{"compound": "InB3P2As2", "space_group": "Amm2", "system": "neutral As vacancy, 72-atom cell, from the pure elements", "method": "r²SCAN", "formation energy [eV]": -0.41}
{"compound": "KPO2F2 (potassium difluorophosphate)", "space_group": "Pnma", "system": "neutral O self-interstitial (O_i), 24-atom cell, from the pure elements", "method": "DFT-LDA", "remark": "doubtful: it includes the strain energy of another functional's geometry", "formation energy [eV]": 1.34}
{"compound": "ZrS2I2", "space_group": "C2/m", "system": "neutral Zr on the S site (ZrS) (site 1 of 2), 30-atom cell, from the pure elements", "method": "r2SCAN+D3(BJ)", "formation energy [eV]": 1.05}
{"compound": "lanthanum zirconium oxide (La6ZrO12)", "space_group": "R-3", "system": "neutral O monovacancy (VO) (next to 1 Zr), 38-atom cell, from the pure elements", "method": "r2SCAN+rVV10", "formation energy [eV]": -0.30}
{"compound": "Ir-Cu-Al compound Ir2Cu3Al5", "space_group": "C2/m", "system": "neutral Al on the Ir site (AlIr), 30-atom cell, from the pure elements", "method": "GGA-PBEsol", "formation energy [eV]": 1.52}
{"compound": "Ba-Ca-Au compound Ba2CaAu", "space_group": "P4/mmm", "system": "neutral Ca monovacancy (VCa), 32-atom cell, from the pure elements", "method": "r2SCAN+SOC", "remark": "doubtful: it includes the strain energy of another functional's geometry", "formation energy [eV]": 0.85}
{"compound": "calcium copper nitride (Ca2CuN2)", "space_group": "I4/mmm", "system": "neutral Ca self-interstitial (Ca_i), 25-atom cell, from the pure elements", "method": "r²SCAN", "formation energy [eV]": 1.48}
{"compound": "HfSnS2Te2", "space_group": "P3m1", "system": "neutral Te monovacancy (VTe) (site 2 of 4), 36-atom cell, from the pure elements", "method": "HSE06+D3(BJ)", "remark": "doubtful: it includes the strain energy of another functional's geometry", "formation energy [eV]": 3.57}